With PBEsol (partly with r2SCAN force constants) + T-matrix and Boltzmann transport, we obtain for Cu on Si's site in 3C-SiC [F-43m] (neutral, 3 unpaired electrons, 1e20 defects/cm³, 300 K, relaxation-time approximation) (remark: the same calculation in r2SCAN missed its lab check; leaves out scattering by the defect's spin or reorientation; may not be converged in the phonon mesh; from a small supercell, whose images affect the defect strongly) a phonon frequency at 50% cumulative lattice thermal conductivity of 2.6 THz and a cutoff phonon mean free path for 50% accumulation of κ<sub>lat</sub> of 1100 nm.